Simulation summary

LiNbO3-type LiTaO₃ by LDA → B_0 140 GPa; vs observed: bulk modulus = 126.36 GPa (trigonal, 298 K, adiabatic, Hill average of single-crystal elastic constants)
HfNi2B2 (I4/mmm) by PBEsol → B_0 257 GPa